DFT results

PET-MAD-S 1.6 (machine-learned potential) run on Y2Pd2Al (P4/mbm), neutral H interstitial, 30-atom cell, from the pure elements finished: formation enthalpy = -0.3 eV